Computed values

Formula, Symmetry, Method, Formation enthalpy [eV atom⁻¹]
AuAlSnSe4, I-4, MACE-MPA-0 (machine-learned potential), -0.4
NbCo4Ga3, No. 139, DFT-PBEsol, -0.4
SnGe4S2Te3, Cm, SevenNet-l3i5 (machine-learned potential), -0.2
Hf4IrZn3, No. 47, hybrid DFT (HSE06), -0.4